DFT results

HSE06 with spin-orbit coupling gives Li5CuSe3 (space group Imm2) a difference between the direct and fundamental band gaps (HSE06+SOC) of 0.02 eV and a decrease in the HSE06 bandgap on including SOC of 0.06 eV. GGA-PBE predicts that CrNiP8 (space group P-31c) has a bulk modulus of 125 GPa. GGA-PBEsol gives Pa2OsAs (space group R-3m) an atomic volume of 22.8 A^3/atom. r2SCAN+rVV10 gives HgAu2(CN)4 (space group C222) a density of 6.11 g/cm³, a ΔE vs. competing phases of 536 meV per atom and an energy of cohesion of 4.79 eV per atom. r2SCAN+rVV10 gives CsY2AsS2 (space group P-3m1) an enthalpy of formation of -2.06 eV per atom. r2SCAN meta-GGA predicts that CaMgFeF6 (space group P312) has an atomic volume of 12.9 A^3/atom. r2SCAN meta-GGA gives Zr2Pt2BeSi (space group Pmc21) a rigidity modulus of 100 GPa and a Young's modulus E of 254 GPa. r2SCAN meta-GGA predicts that K2LiCuS2 (space group P-4m2) has a calculated energy band gap of 1.65 eV. r2SCAN meta-GGA gives IrCu3H6 (space group P-31c) an atomic volume of 9.8 A^3/atom. r2SCAN+U+rVV10 predicts that Co3CrI8 (space group Cc) has a maximum altermagnetic spin splitting of 0.22 eV, a mean altermagnetic band splitting of 0.091 eV and an altermagnetic (AM) stabilisation energy ΔE = min(E_non-AM) − min(E_AM) of 0.7 meV per magnetic atom. an optimally tuned hybrid (PBE-based, with a spin-orbit correction) predicts that Na3MgSbTe (space group R3m) has an excess of the minimum direct energy gap over E_g as predicted by the optimally tuned hybrid of 0.00 eV. vdW-DF3-opt2 gives RbSrI3 (space group R3c) an atomic volume of 48.1 A^3/atom. r2SCAN meta-GGA gives Mn4Co8InGe3 (space group Pm-3m) a maximum atomic magnetic moment μ_max of 3.29 μ_B, a μ_0M_s of 1.19 T, a spin polarization ratio at the Fermi energy (absolute value) of 60 % and an energy of the lowest non-ferromagnetic order relative to the ferromagnetic state of 38 meV per magnetic atom. PBEsol+DMFT at 600 K gives calcite-type CrBO3 (double counting: following, kelvin: 600) a minimum of the magnetic-ion character at the VBM and at the CBM (DMFT, 0 if gapless or if the gap is set by a wide band) of 84 % and a mean long-time local moment on chromium in dynamical mean-field theory of 3.0 μ_B. r2SCAN meta-GGA predicts that Mn2GeO6 (space group P-31m) has a rigidity modulus of 150 GPa and a Young's modulus E of 377 GPa. DD-r2SCANH with spin-orbit coupling gives CsCaBi (space group P4/nmm) an offset of the lowest direct gap above the band gap computed with DD-r²SCANH of 0.11 eV.